Within r2SCAN+rVV10, a W vacancy near the amorphous HfO2/monolayer WS2 interface (in monolayer WS2, 3.1 Å from interface 2, coordinated by 6 S) (remark: one site in one model; the carrier is trapped on other atoms nearby; not converged with the cell's size; the same calculation in HSE06 missed its lab check) is found to have a transition level above valence band of monolayer WS2 (+2/+1) of 0.52 eV and a transition level above valence band of monolayer WS2 (+1/-1) of 0.36 eV.